compound	system	functional	remark	result
gaseous Ti(NMe2)2(OH)	name: bis(dimethylamido)(hydroxo)titanium	binary-encounter-Bethe (BEB) theory on G0W0 levels//ωB97X-D3(BJ)	not checked against measurements	maximum total electron-impact ionization cross section 24.1 Å²; electron energy at which the ionization cross section peaks 76 eV
gaseous InH2	name: indium dihydride	binary-encounter-Bethe (BEB) theory on G0W0 levels//ωB97X-D3(BJ)	this method missed its lab check	maximum total electron-impact ionization cross section 5.73 Å²
gaseous In(NHMe)3	name: tris(methylamido)indium	binary-encounter-Bethe (BEB) theory on Hartree-Fock orbitals with an ωB97M-V threshold	this method missed its lab check	maximum total electron-impact ionization cross section 20.1 Å²
gaseous BCl2(NiPr2)	name: dichloro(diisopropylamino)borane	binary-encounter-Bethe (BEB) theory on G0W0 levels//ωB97X-D3(BJ)	this method missed its lab check	maximum total electron-impact ionization cross section 28.0 Å²